First-principles data

Q: What does r2SCAN meta-GGA give for Al3Sc (space group Pm-3m) (L12 structure, in compression along [110], other stresses relaxed) (remark: past the first instability in r2SCAN)?
A: The true stress in compression at 30% strain is 211.4 GPa.